## Mg2SnSiN4 in I-4, neutral Mg vacancy defect (site 2 of 2), 32-atom supercell
PBE results
total magnetization of the cell: 2 Bohr magnetons
largest local magnetic moment (spin contribution): 0.330 Bohr magnetons

## SrSnF4 in R-3m, H replacing F (next to 3 Sn and 1 Sr), 1-in-16 replacement
AM05 results
calculated maximum bandgap in the neighbourhood of the Fermi energy: 2.772 eV
calculated energy gap between occupied and unoccupied states: 2.772 eV